Mn₃MoN₄ [I4̄2m] by r2SCAN => computed minimum direct band gap 0.62 eV
TiGe₃O₈ [P3₁21] by HSE06 => computed minimum direct band gap 5.92 eV, computed band gap in the presence of spin-orbit coupling 5.90 eV, D_calc 3.58 g/cm³, energy above the convex hull of competing phases 30 meV atom⁻¹
TlSbO₃ [Fd3̄m] by HSE06 => computed minimum direct band gap 1.30 eV
alpha-SnS [Pnma] by HSE06 => computed minimum direct band gap 1.66 eV; vs experiment: smallest direct gap = 1.3 eV (orthorhombic, approximate)